DFT results

At the SevenNet-0 (machine-learned potential) level, the barium zirconium titanium oxide Ba₂ZrTiO₆ (space group P4/mmm, no. 123) shows an E_f of -3.18 eV/atom.